- monoclinic Hf2CuGe(010) surface (space group P21/m), 7.5 Å film: r²SCAN+D3(BJ)-ATM E_surf 2.27 J m-2
- trigonal BeZnTe2(11-20) surface (space group P3m1), 6.2 Å film: r²SCAN+rVV10 E_surf 0.44 J m-2
- BiSb3Te6 (space group Imm2), (100) surface, 6.5 Å film: HSE06 (remark: doubtful: it includes the strain energy of another functional's geometry) E_surf 0.16 J m-2
- tetragonal Sc2As(001) surface (space group P4/nmm), 14.8 Å film: HSE06 (remark: doubtful: it includes the strain energy of another functional's geometry) E_surf 1.16 J m-2
- orthorhombic MnPt5(100) surface (space group Cmmm), 7.7 Å film: LDA (remark: doubtful: it includes the strain energy of another functional's geometry) E_surf 2.72 J m-2
- La4AgAl (space group P4/mmm), (110) surface, 8.2 Å film: r²SCAN+rVV10 E_surf 0.91 J m-2
- monoclinic Ag3Al(100) surface (space group C2/m), 4.0 Å film: EAM (force field) E_surf 1.03 J m-2
- tetragonal Y4AuAl3(110) surface (space group P4/mmm), 5.0 Å film: r2SCAN E_surf 1.11 J m-2
- Ta2Fe3Ga (space group P63/mmc), (10-10) surface, 12.5 Å film: HSEsol (remark: doubtful: it includes the strain energy of another functional's geometry) E_surf 2.70 J m-2
- trigonal Rh2CoAl(11-20) surface (space group P3m1), 4.0 Å film: r2SCAN E_surf 2.16 J m-2
- monoclinic HfZrCoAs(100) surface (space group P21/m), 9.9 Å film: r2SCAN E_surf 1.59 J m-2
- rhombohedral PtAuBi2(11-20) surface (space group R-3m), 8.0 Å film: r2SCAN E_surf 0.71 J m-2